## Sr2TiSiO6 [P212121]
r²SCAN+rVV10 results
crystal density: 4.33 g cm⁻³
E_hull (compound itself excluded from the hull): 50 meV per atom
cohesive energy per atom: 6.44 eV per atom